Computed values

complexation reaction [Ti(H2O)6]³⁺ + C6H4O2²⁻ = [Ti(C6H4O2)(H2O)4]⁺ + 2 H2O in water, ligand, in any protonation state: catecholate by PBE0-D3(BJ)/SMD//B3LYP-D4 with no outer waters (remark: the same calculation in ωB97M-V/SMD missed its lab check; the method's mean absolute error on like measurements is 10.0 log units) → log10 of the association constant at 25 °C 42.2